DFT results

When RuSF2 [P21/c, no. 14] is calculated with r2SCAN+rVV10 (remark: the magnetic order is undecided), the net moment is 0.03 μB per atom.
When Mn2NF [Cmcm, no. 63] is calculated with r2SCAN, the largest atomic moment is 4.26 μB, the magnetisation is 0.39 T, the size of the spin polarisation at Fermi level is 18 % and the lead of parallel spins over the best other order is -137 meV per magnetic atom.
We ran HSE06 on HBO2 [P212121, no. 19] and found that its calculated least direct gap is 9.22 eV.
We ran PBEsol on WHfN3 [Pnma, no. 62] and found that its density is 12.44 g/cm³, its energy above competing phases is 165 meV/atom and its states at Fermi level is 0.36 per eV per atom.
When SrCoO2F [P21] is calculated with r2SCAN+U, the volume is 12.6 Å³ per atom.
We ran r2SCAN on the (010) surface of HfSrO3 [Pnma, no. 62] and found that its surface energy is 1.32 J/m².
We ran r2SCAN+rVV10 on Zn3NiS5 [Cmc21] and found that its largest atomic moment is 1.45 μB and its lead of parallel spins over the best other order is -24 meV per magnetic atom.
We ran r2SCAN on Ta5ZrC2 [C2/m, no. 12] and found that its energy of formation is -0.49 eV per atom.
When beta-VLi3O4 is calculated with r2SCAN, the density is 2.69 g/cm³, the energy above competing phases is -154 meV/atom and the cohesive energy is 5.15 eV/atom.
We ran r2SCAN on Cr2MoWC4 [R-3m, no. 166] and found that its largest atomic moment is 0.65 μB, its magnetisation is 0.00 T, its size of the spin polarisation at Fermi level is 0.00 % and its lead of parallel spins over the best other order is -8 meV per magnetic atom.
We ran r2SCAN+rVV10 on Bi3SbTe4Se2 [R-3m, no. 166] and found that its shear modulus is 19 GPa and its Young's modulus is 47 GPa.
When Mn2PrSi2 [I4/mmm, no. 139] is calculated with r2SCAN, the shear modulus is 69 GPa and the Young's modulus is 164 GPa.
When CuSi2 [Fm-3m, no. 225] is calculated with r2SCAN, the net moment is 0.00 μB per atom.
When IrSr3O5 [C2/c, no. 15] is calculated with HSE06, the energy of formation is -2.17 eV per atom.
When Ti7Hf [Im-3m, no. 229] is calculated with r2SCAN, the energy of formation is 0.10 eV per atom.
When MnCr2O6 [P42/mnm] is calculated with r2SCAN+U, the shear modulus is 116 GPa and the Young's modulus is 301 GPa.
We ran r2SCAN on Ba4CuO4 [Cmcm] and found that its calculated band gap is 0.00 eV.
When GaZnMn2Ge2 [P4mm, no. 99] is calculated with r2SCAN, the shear modulus is 52 GPa and the Young's modulus is 125 GPa.
We ran r2SCAN+rVV10 on InGe2As [I-42d, no. 122] and found that its volume is 25.7 Å³ per atom.
We ran r2SCAN on RuMn2P [P4/mmm, no. 123] and found that its energy of formation is -0.27 eV per atom.
We ran r2SCAN+U on BaCo3P4O14 [P21/c, no. 14] and found that its largest atomic moment is 2.64 μB, its magnetisation is 0.00 T and its lead of parallel spins over the best other order is -2 meV per magnetic atom.
We ran G0W0 from r2SCAN, before the exciton on H2Si2O3 [P321] and found that its calculated band gap by G0W0, before the exciton is 10.73 eV.
When Mo2S5 [P1] is calculated with r2SCAN, the net moment is 0.00 μB per atom.
When Zn4O2NF [P21/m] is calculated with HSE06, the calculated band gap is 2.34 eV.
When orthorhombic MnGdO3 is calculated with r2SCAN+U, the density is 7.41 g/cm³ and the energy above competing phases is -40 meV/atom.
When the (112) surface of Fe7Co3Al10 [P4/mmm] is calculated with r2SCAN, the surface energy is 2.32 J/m².
When AuNbSe4 [C2/m] is calculated with r2SCAN+rVV10, the volume is 23.6 Å³ per atom.
We ran HSEsol on CsTaTe3 [P63mc] and found that its energy of formation is -0.71 eV per atom.
We ran r2SCAN on rock-salt PbSe [Fm-3m, no. 225] and found that its energy of formation is -0.68 eV per atom. Experiment gives it a formation enthalpy of -102.9 kJ/mol (298 K).
When GeN [Pnnm, no. 58] is calculated with r2SCAN, the density is 4.88 g/cm³ and the cohesive energy is 4.37 eV/atom.
When the (001) surface of Fe8NbZr3 [P-4m2, no. 115] is calculated with r2SCAN+rVV10, the work function is 3.74 eV.
When SiB2O5 [P3121, no. 152] (ISPIN = 1) is calculated with r2SCAN+rVV10, the calculated band gap is 7.07 eV.